Calculated properties

crystal	space group	theory	mean electron effective mass [electron masses]
TlAlF6	R-3, rhombohedral	DFT (r2SCAN)	0.74
PbMg(BO3)2	R-3	r2SCAN+rVV10	0.95
BiCdO2Cl	Cmcm, orthorhombic	r2SCAN+rVV10	0.51
HgTh(AsO4)2	I-4m2, tetragonal	r2SCAN+rVV10	0.39
Pb2HgO2Cl2	C2/m, monoclinic	DFT (r2SCAN)	0.52
BeInF5	C2/c, monoclinic	r2SCAN+rVV10	0.70
TlGaF6	R-3, rhombohedral	r2SCAN+rVV10	0.57
CdAs2O6 (cadmium metaarsenate)	P-31m, trigonal	r2SCAN+rVV10	0.29
NaSbClF5	P1, triclinic	r2SCAN+rVV10	0.95
ZnBeO2	Pna2_1, orthorhombic	r2SCAN+rVV10	0.40
Pb2(BO3)Br	P321	r2SCAN+rVV10	0.89
Rb2HgF4	I4/mmm	DFT (r2SCAN)	0.65
CsTlSnCl6	F-43m, cubic	r2SCAN+rVV10	0.51
Li2PbF6	R-3	r2SCAN+rVV10	1.03
PbSiTeO6	P312, trigonal	r2SCAN+rVV10	0.52
HgCd2F6	P-3m1, trigonal	r2SCAN+rVV10	0.43
ZnThTeO6	P312, trigonal	r2SCAN+rVV10	0.74
kyawthuite (BiSbO4)	C2/c	r2SCAN+D4	0.73